Task: estimate the r2SCAN+rVV10 result for one Ne atom in Ga2O3 with an amorphous structure (at one cell's bottleneck, in a ring of 5 Ga and 5 O atoms, centred 1.47 Å from the nearest atom of the undisturbed glass, closest contact Ne to O 2.34 Å, at the transition state) (remark: a learned potential made the glass; bonds of the glass change).
Answer: Bader atomic charge Q(Ne) -0.06 e, maximum host-atom displacement 1.30 Å and strain energy E_strain of the host glass 1.16 eV